DFT results

crystal, space group, case, functional, DOS near E_F (about ±0.4 eV) [states/eV per atom]
Sn4GeCSi10, Pm, -, PBEsol, 0.090
Ti3MoSi4, Pmmm, "neutral Ti vacancy (site 1 of 3), 32-atom supercell, -1.5% in-plane biaxial strain, (010)-oriented in the ordered crystal's frame", optB86b-vdW, 0.603
BaHfAl4, R3m, "neutral Hf vacancy, +1% biaxial strain in the (111) plane, 24-atom supercell", PBE, 0.626
Ge4Si3C3, Cm, -, LDA, 0.191